Calculated properties

* Ge<sub>4</sub>SSe<sub>4</sub>Sn(11-20) surface (R3m, rhombohedral), slab thickness = 3.9 Å: HSE06 hybrid DFT calculated E<sub>g</sub> (direct) 1.585 eV
* MgRhPdGa (F-43m), neutral Mg vacancy, 32-atom cell: r2SCAN meta-GGA density of states N(E) averaged over approximately E<sub>F</sub> ± 0.4 eV 0.292 states/eV per atom
* CdGaAsS (R3m): GGA-PBEsol lowest Γ-point phonon frequency excluding acoustic modes (imaginary reported as negative) 49.72 cm-1
* Pd2CuIn (P3m1), (11-20) surface, 7.3 Å film: HSE06 hybrid DFT density of states N(E) averaged over approximately E<sub>F</sub> ± 0.2 eV 0.363 states/eV per atom
* Cd<sub>3</sub>Mg<sub>2</sub>S<sub>4</sub>Te (R3m, rhombohedral), neutral antisite Cd on the Mg sublattice (Cd<sub>Mg</sub>) (next to 1 S and 3 Te), 40-atom simulation cell, with respect to the elemental phases: r2SCAN meta-GGA ΔE<sub>f</sub> 1.24 eV
* YMnFeGe2, (100) film, about 8 Å thick, with Cr for the outermost Mn: HSE06 hybrid DFT (remark: doubtful) work function Φ 4.13 eV
* NaSrLaBr6 (P3), neutral Br vacancy (next to 8 Br, 2 La, 1 Na and 1 Sr), 27-atom cell: HSE06 hybrid DFT calculated E<sub>LUMO</sub> − E<sub>HOMO</sub> 1.225 eV, total spin moment per cell 1 μ_B, largest on-site spin moment 0.202 μ_B
* Rb2Zn2OS2 (C2/m), neutral Zn vacancy, 28-atom cell: GAM (remark: doubtful: the moment doesn't fit the electron count, so bands are partly filled on this k-mesh) total spin moment per cell 1.838 μ_B, largest on-site spin moment 0.581 μ_B
* CoFeTa<sub>4</sub> (I422, tetragonal): SevenNet-0 (machine-learned potential) lowest Γ-point phonon frequency excluding acoustic modes (imaginary reported as negative) 81.18 cm-1
* LaIrSn (P31m): GGA-PBEsol density of states N(E) averaged over approximately E<sub>F</sub> ± 0.4 eV 0.577 states/eV per atom
* Pb<sub>2</sub>SSe<sub>3</sub>Sn<sub>2</sub>(110) surface (P4mm, tetragonal), slab thickness = 11.9 Å: DFT-LDA (remark: doubtful: it includes the strain energy of another functional's geometry) surface formation energy 0.35 J/m²
* CrRaS<sub>2</sub>, thin (001)-oriented layer, ~9 Å thick, indexed on the ordered crystal's axes: HSE06 hybrid DFT (remark: doubtful) E<sub>vac</sub> − E<sub>CBM</sub> 2.55 eV